Calculated properties

According to RPBE ΔSCF on r2SCAN+rVV10 geometries, a C atom (in CH3; bonded to 3 H, and to 3 Mo of the surface; one of 3 alike) of the adsorbed product of the step AlMe* → Al* + Me* (earlier: AlMe3 monomer dissociates at its bond to Me, then the fragment gives Me to the face) on bare Mo(110) (coverage 0.89 per nm²) (remark: not checked against measurements; the product may have lower forms) has a core-level C 1s binding-energy shift (relative to C bonded to 3 H and Al in gaseous AlMe3, after adding the adsorbate-free surface's work function) of -0.70 eV.